DFT results

- ZnMgS$_{2}$ (space group P$\bar{4}$m2, tetragonal): r²SCAN formation energy -1.30 eV atom⁻¹
- HfTa2C3 (space group Immm): r²SCAN formation energy -0.85 eV atom⁻¹
- CuMg2AlS4 (space group Pmn21): r²SCAN formation energy -1.30 eV atom⁻¹
- chalcopyrite CdGeAs2 (space group I-42d): HSEsol formation energy -0.14 eV atom⁻¹; vs measured: formation enthalpy -64.8 kJ/mol
- Zr$_{2}$LaBaAsO$_{5}$ (space group P4/nmm, tetragonal): r²SCAN formation energy -3.19 eV atom⁻¹
- Hg$_{6}$MoAs$_{7}$P$_{7}$ (space group R3, rhombohedral): r²SCAN+rVV10 formation energy 0.16 eV atom⁻¹
- PbBi$_{5}$O$_{19}$N$_{4}$F (space group P1, triclinic), non-spin-polarized: optB86b-vdW formation energy -0.95 eV atom⁻¹
- PdSi (space group I4/mmm, tetragonal): r²SCAN formation energy -0.20 eV atom⁻¹; vs measured: PdSi (Pnma): formation enthalpy -54 kJ/mol, or -0.28 eV/atom
- Nb$_{21}$ZrS$_{36}$F$_{7}$ (space group Cm, monoclinic), non-spin-polarized: r²SCAN+rVV10 formation energy -1.56 eV atom⁻¹
- Ga$_{2}$S$_{3}$ (space group P6$_{3}$cm, hexagonal): r²SCAN formation energy -0.80 eV atom⁻¹; vs measured: Ga2S3 (Cc): formation enthalpy -122.8 kcal/mol (298 K)
- Li3Ti3W5Os5Ir3Si8 (space group Amm2): r²SCAN formation energy -0.49 eV atom⁻¹
- WO$_{3}$ (space group I4$_{1}$md, tetragonal): r²SCAN+U formation energy -2.16 eV atom⁻¹; vs measured: WO3 (yellow, P21/c): formation enthalpy -840 kJ/mol (298 K)